Calculated properties

a-SiO2-Al2O3-TiO2-ZrO2 (molar ratio 71.4:9.9:12.1:6.6) by r2SCAN with HSE06's shift (remark: a learned potential made the glass) -> theoretical Tauc gap 4.61 eV, refractive index at 633 nm 1.594
a-Se58Sb28Si14 by r2SCAN with HSE06's shift (remark: a learned potential made the glass) -> refractive index at 1550 nm 2.896
Co71B29 metallic glass by DFT-r2SCAN (remark: a learned potential made the glass) -> mass density 8.129 g/cm^3, average coordination number 11.9, average bond length d_avg 2.353 Å, formation energy per atom -0.00385 eV/atom
a-Si0.2C0.32N0.28H0.2 (2.563 g/cc) by r2SCAN+rVV10 (remark: a learned potential made the glass) -> Young's modulus 209 GPa, average coordination number 3.35, average bond length d_avg 1.642 Å, formation energy per atom -0.332 eV/atom, pressure (p) 3.1 GPa
a-Te43Ge26Se24Ag7 by r2SCAN with HSE06's shift (remark: a learned potential made the glass) -> refractive index at 1550 nm 4.236
a-Si0.77Al0.23O1.37N0.34 by r2SCAN+rVV10 (remark: a learned potential made the glass) -> mass density 2.576 g/cm^3, Young's modulus 110 GPa, average coordination number of the cations 4.06, average bond length d_avg 1.686 Å, formation energy per atom -2.55 eV/atom
Co90P10 metallic glass by DFT-r2SCAN (remark: a learned potential made the glass) -> mass density 8.519 g/cm^3, average coordination number 12.4, average bond length d_avg 2.491 Å, formation energy per atom 0.00898 eV/atom
a-N51Si49 (2.551 g/cc) by DFT-r2SCAN (remark: a learned potential made the glass) -> total dielectric constant (electronic + ionic) 8.99